DFT results

Task: estimate the DFT (r2SCAN) result for MgLaYO₄ (I4mm, no. 107) (at 4 GPa).
Answer: volume 12.4 Å³/atom

Task: estimate the DFT (LDA) result for MnFePdNi (P4mm, no. 99) (remark: doubtful: it relaxed to a cell whose proportions differ from the given one's by over 8%).
Answer: density of states within about 0.2 eV of the Fermi level 1.438 states/eV per atom, mean Fermi velocity 2.125 10⁵ m/s, spin polarisation near the Fermi level 28.21 % and largest spin moment on one atom 2.513 μB